First-principles data

Formula, System, Functional, Remark, "Energy of molecular adsorption, with negative values meaning bound [eV]"
"methylated amorphous SiO2 (a model of SiOCH), with 2.8 Si-CH3 and 1.4 OH per nm²", "MoCl5 adsorbed on a full inhibitor layer of acetic acid (bound by AcOH + OH* → C2H3O2* + H2O; 0.7 per nm²), 1.45 nm² cell", optB88-vdW//r2SCAN+rVV10, not checked against measurements; one patch of a glass that a learned potential made; the slab may have a lower form, -0.65
clean Ru(0001) surface, "HfCl4 adsorbed on a full inhibitor layer of 1,3-dimethylimidazol-2-ylidene (bound by IMe → C5H7N2* + ½ H2; 3.8 per nm²), less one molecule per cell,, in-plane cell area 1.57 nm²", rev-vdW-DF2//r2SCAN+rVV10, not checked against measurements, -1.00